Computed values

ZnMgSiO4 (space group C2/m, No. 12), neutral V_Mg defect (site 1 of 2), simulation box of 28 atoms by r²SCAN -> net spin magnetic moment per cell 2 Bohr magnetons, maximum site-projected spin moment 0.208 Bohr magnetons